PBE0-D3(BJ) gives gaseous [Ga(CF3)3]2 a shortest Ga-C distance, centre to ligand of 2.009 angstrom, a largest Ga-C separation between central Ga and a ligand C of 2.042 angstrom, an IAO charge on the central Ga of 0.71 e, a net Bader charge on the Ga center of 1.44 e and a distance between the two central atoms of 4.073 angstrom.

ωB97X-D3(BJ) gives gaseous GaMe2(dmp) (name: (3-dimethylaminopropyl)dimethylgallium) a shortest centre–ligand Ga–C bond distance of 1.992 angstrom, a max. central atom-ligand distance d(Ga-C) of 2.009 angstrom, a Ga–N distance of 2.175 angstrom, a smallest ∠(C–Ga–C) of 117 deg, a widest C–Ga–C angle of 121 deg and a narrowest C–Ga–N angle of 88 deg.

ωB97X-D3(BJ) predicts that gaseous GaMe3(CO) (name: carbonyltrimethylgallium) has a shortest centre–ligand Ga–C bond distance of 1.980 angstrom, a max. central atom-ligand distance d(Ga-C) of 2.538 angstrom, a smallest ∠(C–Ga–C) of 94 deg and a widest C–Ga–C angle of 119 deg.

ωB97X-D3(BJ) predicts that gaseous GaMe(tBu)⁺ (singlet, cation of: (tert-butyl)(methyl)gallium) has a shortest centre–ligand Ga–C bond distance of 1.916 angstrom, a max. central atom-ligand distance d(Ga-C) of 1.955 angstrom and a θ(C–Ga–C) of 180 deg.

ωB97X-D3(BJ) gives gaseous Ga(allyl)Me⁻ (singlet, anion of: (allyl)(methyl)gallium) a shortest centre–ligand Ga–C bond distance of 2.096 angstrom, a max. central atom-ligand distance d(Ga-C) of 3.312 angstrom and a C-Ga-allyl angle of 91 degrees.